Calculations on Ti4RhCo (P4/mmm) with HSE06 (remark: doubtful) yield a largest spin moment on one atom of 1.550 μB.

Calculations on TiVO4 (P2_1/m) with LDA+U yield a largest spin moment on one atom of 0.991 μB.

With LDA, we obtain for LiOsCl6 (C2/m) a largest spin moment on one atom of 1.524 μB.

Calculations on the (100) surface of K2TiF5 (Immm) (9.9 Å thick) with N12 yield a largest spin moment on one atom of 0.928 μB.

Calculations on Pu2O2S (P-3m1) with TM yield a largest spin moment on one atom of 4.911 μB.

Calculations on a neutral Fr monovacancy (V_Fr) in Fr2NaTlF6 (Fm-3m) (40-atom supercell) with r2SCAN+D4 (remark: doubtful: the cell's symmetry or starting geometry may have kept it from a lower structure) yield a largest spin moment on one atom of 0.041 μB.

Calculations on Fe incorporated on the Pd sublattice (Fe_Pd) in Na2PdH4 (I4/mmm) (1-in-4 replacement) with r2SCAN (remark: doubtful) yield a largest spin moment on one atom of 1.741 μB.

With HISS, we obtain for BaRh2F12 (P-1) a largest spin moment on one atom of 1.219 μB.